First-principles data

HSE06 run on rhombohedral As2Ge3Se6 in R-3m finished: calculated band gap = 0.5 eV